tetragonal barium cobalt vanadate (BaCo₂V₂O₈) (space group I4₁/acd) was studied in r2SCAN+U, where its electrons per atom (filled shells, Ba 5p) equals 5.9, its band centre from the valence band top (filled shells, Ba 5p) equals -10.87 eV, its electrons per atom (filled shells, Co 3d) equals 7.1, its band centre from the valence band top (filled shells, Co 3d) equals -2.56 eV, its electrons per atom (filled shells, V 3d) equals 2.9 and its band centre from the valence band top (filled shells, V 3d) equals -3.74 eV.